Computed values

crystal, system, theory, remark, shortest N_ads–Zr_surf bond distance [Å], largest adsorption-induced change in Sn-N bond length [Å], largest adsorption-induced change in C-N bond length [Å], largest adsorption-induced change in C-H bond length [Å]
"Sn(NMe2)4 adsorbed on fluorinated monoclinic ZrO2(-111), with 18.0 F per nm²", "coverage 0.75 per nm², intact", r2SCAN+rVV10, "the surface is metastable, as it has a lower form; a bond of the surface opens", 2.33, 0.095, 0.036, -0.012